With rigid-ion Morse (force field), we obtain for ordered Zr₀.₂₅Ti₀.₇₅O₂ (P4̄m2, no. 115) (biaxially strained by -2.4% in the (001) plane) a cell volume per atom of 12.0 Å3/atom.
Calculations on Sr₂SnTiO₆ (Pmm2, no. 25) with GGA-PBEsol yield a calculated E_g of 2.25 eV.